[RuO2(C4H4O6)(H2O)] (solvent: water), trigonal bipyramidal, triplet, ligand bound by 1 alcohol O and 1 carboxyl O, protonated at alcohol O and carboxyl O; ligand, in any protonation state: L-tartrate; ωB97M-V/SMD//B3LYP-D4 with no outer waters; Ru IAO atomic charge 1.77 e; intrinsic atomic orbital (IAO) charge of the L-tartrate ligand -0.97 e; average oxo ligand charge (IAO) -0.51 e; intrinsic atomic orbital (IAO) charge of the aqua ligand 0.22 e; maximum hydrogen IAO charge 0.455 e; spin population on Ru 0.87